Simulation summary

| crystal | space group | functional | net spin moment [μ_B/atom] |
|---|---|---|---|
| C14H10CuN4O6S2 | P-1 | r2SCAN+rVV10 | 0.00 |